Calculated properties

Task: estimate the HSE06 result for substitutional carbon (C_O) with additional hydrogen near the a-Al2O3/a-InGaZnO4 heterointerface (distance from interface 1 into the amorphous InGaZnO4: 1.2 Å) (remark: one site in one model; its depth differs with its charge).
Answer: total spin magnetization in charge state -1 0.00 μ_B

Task: estimate the r²SCAN ΔSCF on r²SCAN+rVV10 geometries result for a C atom (bonded to H, 2 C and Ru; one of 5 alike) of intact adsorbed (benzene)(1,3-cyclohexadiene)ruthenium on clean Ru(0001) (coverage = 0.99/nm2) (remark: not checked against measurements; partly dissociated, with a bond stretched by over 18%).
Answer: core-level C 1s binding-energy shift (relative to C bonded to H, 2 C and Ru in gaseous Ru(C6H6)(chd), a weighted mean over 10 such atoms, after adding the adsorbate-free surface's work function) -0.83 eV, initial-state part of the C 1s shift (relative to C bonded to H, 2 C and Ru in gaseous Ru(C6H6)(chd), a weighted mean over 10 such atoms, after adding the adsorbate-free surface's work function) 1.57 eV and final-state (screening) part of the C 1s shift (relative to C bonded to H, 2 C and Ru in gaseous Ru(C6H6)(chd), a weighted mean over 10 such atoms, after adding the adsorbate-free surface's work function) -2.40 eV

Q: What does r2SCAN give for an O atom (bonded to 2 Ga and 1 Zn; 3.68 Å from the defect) at an O vacancy holding two H (charge 0; as two H on metals; the missing O was bonded to 2 Ga and 1 Zn; nearest metals Ga at 1.7 Å, Ga at 2.9 Å, Ga at 3.1 Å, Zn at 3.6 Å and Ga at 3.7 Å) in amorphous oxide of Ga and Zn in the atomic ratio 1:1 (remark: such values missed their lab check; a learned potential made the glass; includes a lasting rearrangement of the glass)?
A: The nuclear quadrupole coupling constant C_Q of ¹⁷O is 4.96 MHz and the EFG tensor asymmetry is 0.20.

Task: estimate the rev-vdW-DF2 result for the band of the O-H stretch of OH bonded to Hf and Si (one mode per cell) at the reacting site after the step O-Hf(OMe)3* → O-HfH(OMe)2* + H2C=O (earlier: Hf(OMe)4 monomer binds at O-H and loses OMe as MeOH) on (101) surface of α-cristobalite SiO2 with 4.9 Q³ silanols/nm² (1.6 nm² per periodic cell) (remark: such values missed their lab check in r2SCAN+rVV10; the product may have lower forms).
Answer: harmonic vibrational wavenumber ν̃ 3574 cm⁻¹

Q: What does r2SCAN give for an O atom (of a hydroxyl; neighbours Zn at 1.97 Å (which has 4 O), Zn at 2.07 Å (4 O), Zn at 2.08 Å (4 O); H at 0.973 Å; 0.97 Å from the defect) at interstitial H (charge +1; as a hydroxyl; nearest metals Zn at 2.5 Å, Zn at 2.5 Å, Zn at 2.5 Å, Zn at 2.8 Å and Zn at 2.8 Å) in amorphous Ga-Zn oxide (Ga:Zn = 1:2) (remark: not checked against measurements; a learned potential made the glass; without the cell's charged background, about 0.2 eV higher per unit of positive charge; with the core hole its sign may differ)?
A: The initial-state O 1s binding energy relative to the average for oxygen in the defect-free film is 1.67 eV and the O 1s binding energy shift in the initial-state approximation, relative to the same atom without the defect is 1.92 eV.

Q: What does ωB97M-V on a saddle from the learned potential OrbMol-v2 give for the gas-phase protolysis Pt(CH3)3Cp + HCl → Pt(CH3)3Cl + CpH (remark: not checked against measurements; DFT didn't confirm this saddle)?
A: The singlet TS electronic energy with respect to the isolated reactants is 54.1 kJ/mol.

Task: estimate the B2GP-PLYP-D3(BJ)//ωB97X-D3(BJ) result for the gas-phase dissociative ionization e⁻ + VO(OEt)3 → V(OEt)3 + O⁺ + 2 e⁻ (remark: not checked against measurements).
Answer: 0 K thermochemical threshold energy 20.67 eV

Q: What does r²SCAN on HSE06 geometries give for the In_P defect in indium monophosphide (InP) (charge +3, spin 1/2, about Cs symmetry, nucleus: In with 3 In at 2.87 to 3.06 Å and 2 P at 3.00 to 3.30 Å, part of the defect and with the most spin) (remark: this charge is never the stable one; the isotropic part lacks core polarization; in a test radical the isotropic part was over 25% off the all-electron value)?
A: The indium-115 isotropic HFC constant is -485 MHz and the axial component of the ¹¹⁵In hyperfine tensor, (A∥ − a_iso)/2 is 145 MHz.